Calculated properties

ordered Cd0.8Hg0.2Te0.4Se0.6 (Cm, #8) (+1.5% isotropic strain within the (100) plane) was studied in DFT-r2SCAN (remark: doubtful: the gap is so narrow that the bands may be crossed or inverted), where its calculated bandgap equals 0.06 eV.

Hf2RuPdP2 (P-4m2) was studied in DFT-PBEsol, where its elastic Debye temperature θ_D equals 297.7 K.